First-principles data

Q: What does r2SCAN+rVV10 give for I4/mcm Ba3SiO5(001) on P21 HfZrO4(001) [ferroelectric hafnia (100)]?
A: The ideal work of separation is 1.69 J/m2, the shortest interfacial contact distance is 2.01 Å and the interface dipole Δ is -3.75 eV.

Task: estimate the r2SCAN+rVV10 result for I4/mmm Pt2Si(100)/Fd-3m LiGa(100).
Answer: ideal work of separation 2.67 J/m2, shortest interfacial contact distance 2.43 Å and contact potential difference 1.62 eV

Task: estimate the r2SCAN+rVV10 result for Cmcm VB(111)/Pnma HfSi(210).
Answer: ideal work of separation 3.46 J/m2, shortest interfacial contact distance 2.06 Å and contact potential difference 0.53 eV

Task: estimate the r2SCAN+rVV10 result for In(101) on β-gallia-type Ga2O3(100) (remark: this method failed a lab check: a work of adhesion's change between two substrates).
Answer: ideal work of separation 0.41 J/m2, work of adhesion (capped at twice the metal surface energy) 0.41 J/m2 and Young contact angle θY 102 °